- SnP₂S₆ in R3: r²SCAN + spin-orbit coupling undoped carriers of each sign (900 K) 2.1e+16 per cm³
- AgCuHgGeS₄ in I4̄: HSE06 + spin-orbit coupling undoped carriers of each sign (600 K) 1.2e+15 per cm³, undoped carriers of each sign (900 K) 7.3e+16 per cm³
- BaMgSi in P4/nmm: r²SCAN + spin-orbit coupling (remark: The undoped crystal's own electrons and holes change the coefficient by 10 μV/K or more up to 10²⁰ per cm³ at 300 K, up to 10²⁰ at 600 K and up to 10²¹ at 900 K, and the second set's often at heavier doping and lower temperature too. Those values hang on the overlap, and on giving electrons and holes the same relaxation time. r2SCAN can close a real gap. HSE06 gives these bands no gap) undoped carriers of each sign (300 K) 1.9e+20 per cm³, undoped carriers of each sign (600 K) 2.1e+20 per cm³, undoped carriers of each sign (900 K) 2.4e+20 per cm³
- silver mercury aluminum sulfide (AgHg₂AlS₄) in I4̄2m: HSE06 + spin-orbit coupling undoped carriers of each sign (900 K) 5.6e+15 per cm³
- samarium rhodium carbide (SmRh₃C) in Pm3̄m: HSE06 hybrid DFT undoped carriers of each sign (300 K) 1e+21 per cm³, undoped carriers of each sign (600 K) 1.1e+21 per cm³, undoped carriers of each sign (900 K) 1.1e+21 per cm³
- CaAu2GeSe4 in I222: r²SCAN + spin-orbit coupling (remark: The undoped crystal's own electrons and holes change the coefficient by 10 μV/K or more up to 10¹⁸ per cm³ at 900 K, and the second set's often at heavier doping and lower temperature too. Those values hang on the gap, and on giving electrons and holes the same relaxation time. r2SCAN usually makes a gap too narrow. HSE06 gives these bands a gap of 1.52 eV) undoped carriers of each sign (600 K) 9.8e+14 per cm³, undoped carriers of each sign (900 K) 7.1e+16 per cm³
- beryllium tin antimonide (BeSnSb₂) in I4̄2d: r²SCAN + spin-orbit coupling (remark: The undoped crystal's own electrons and holes change the coefficient by 10 μV/K or more up to 10¹⁹ per cm³ at 300 K, up to 10¹⁹ at 600 K and up to 10²⁰ at 900 K, and the second set's often at heavier doping and lower temperature too. Those values hang on the gap, and on giving electrons and holes the same relaxation time. r2SCAN usually makes a gap too narrow. HSE06 gives these bands a gap of 0.37 eV) undoped carriers of each sign (300 K) 1.5e+18 per cm³, undoped carriers of each sign (600 K) 9.5e+18 per cm³, undoped carriers of each sign (900 K) 2.5e+19 per cm³
- chalcostibite CuSbS₂ in Pnma: r²SCAN + spin-orbit coupling (remark: The undoped crystal's own electrons and holes change the coefficient by 10 μV/K or more up to 10¹⁹ per cm³ at 900 K, and the second set's often at heavier doping and lower temperature too. Those values, of which some even have their sign reversed, hang on the gap, and on giving electrons and holes the same relaxation time. r2SCAN usually makes a gap too narrow. HSE06 gives these bands a gap of 1.60 eV) undoped carriers of each sign (600 K) 2.6e+16 per cm³, undoped carriers of each sign (900 K) 1.2e+18 per cm³
- Pt4SeS3 in P-4m2: r²SCAN + spin-orbit coupling (remark: The undoped crystal's own electrons and holes change the coefficient by 10 μV/K or more up to 10¹⁸ per cm³ at 600 K and up to 10¹⁹ at 900 K, and the second set's often at heavier doping and lower temperature too. Those values hang on the gap, and on giving electrons and holes the same relaxation time. r2SCAN usually makes a gap too narrow. HSE06 gives these bands a gap of 1.44 eV) undoped carriers of each sign (300 K) 9.9e+14 per cm³, undoped carriers of each sign (600 K) 6e+17 per cm³, undoped carriers of each sign (900 K) 7.3e+18 per cm³
- lanthanum rhodium oxide (La₃RhO₆) in R3̄: r²SCAN + spin-orbit coupling (remark: The undoped crystal's own electrons and holes change the coefficient by 10 μV/K or more up to 10¹⁸ per cm³ at 900 K, and the second set's often at heavier doping and lower temperature too. Those values hang on the gap, and on giving electrons and holes the same relaxation time. r2SCAN usually makes a gap too narrow. HSE06 gives these bands a gap of 3.23 eV; The holes are so heavy that they may hop rather than move in bands, which the calculation assumes) undoped carriers of each sign (900 K) 9.8e+16 per cm³
- AgCoS2 in R-3m: HSE06 + spin-orbit coupling undoped carriers of each sign (600 K) 7.1e+14 per cm³, undoped carriers of each sign (900 K) 8.1e+16 per cm³
- AgCuHgSiS₄ in I4̄: HSE06 + spin-orbit coupling undoped carriers of each sign (900 K) 9.3e+15 per cm³
- LaAg₂BiO₂Se₂ in P4mm: HSE06 + spin-orbit coupling undoped carriers of each sign (600 K) 9.5e+15 per cm³, undoped carriers of each sign (900 K) 3.6e+17 per cm³
- SrTiN2 in P4/nmm: r²SCAN + spin-orbit coupling (remark: The undoped crystal's own electrons and holes change the coefficient by 10 μV/K or more up to 10¹⁸ per cm³ at 900 K, and the second set's often at heavier doping and lower temperature too. Those values hang on the gap, and on giving electrons and holes the same relaxation time. r2SCAN usually makes a gap too narrow. HSE06 gives these bands a gap of 1.94 eV) undoped carriers of each sign (600 K) 1.4e+15 per cm³, undoped carriers of each sign (900 K) 1.1e+17 per cm³
- yttrium scandium nitride (Y₅ScN₆) in C2/m: r²SCAN + spin-orbit coupling (remark: The undoped crystal's own electrons and holes change the coefficient by 10 μV/K or more up to 10¹⁸ per cm³ at 600 K and up to 10¹⁹ at 900 K, and the second set's often at heavier doping and lower temperature too. Those values, of which some even have their sign reversed, hang on the gap, and on giving electrons and holes the same relaxation time. r2SCAN usually makes a gap too narrow. HSE06 gives these bands a gap of 1.05 eV) undoped carriers of each sign (300 K) 6.5e+14 per cm³, undoped carriers of each sign (600 K) 3.4e+17 per cm³, undoped carriers of each sign (900 K) 3.8e+18 per cm³
- cubic CsSnBr₃: r²SCAN + spin-orbit coupling (remark: The undoped crystal's own electrons and holes change the coefficient by 10 μV/K or more up to 10¹⁸ per cm³ at 600 K and up to 10¹⁸ at 900 K, and the second set's often at heavier doping and lower temperature too. Those values hang on the gap, and on giving electrons and holes the same relaxation time. r2SCAN usually makes a gap too narrow. HSE06 gives these bands a gap of 0.34 eV) undoped carriers of each sign (300 K) 2.4e+16 per cm³, undoped carriers of each sign (600 K) 3.8e+17 per cm³, undoped carriers of each sign (900 K) 1.5e+18 per cm³